First-principles data

We ran r2SCAN+rVV10 on polar orthorhombic (Pca21) Hf₀.₅Zr₀.₅O₂ with Be on 3.12% of the cation sites and compensating vacancies on 1.56% of the O sites ((001) layer biaxially strained by -2%, one Zr₁₆Hf₁₅BeO₆₃ quasirandom cell, no configurational averaging) and found that its mean net Bader charge of Be is 1.76 e, its mean net Bader charge of Hf is 2.72 e, its mean net Bader charge of Zr is 2.68 e and its mean net Bader charge of O is -1.36 e.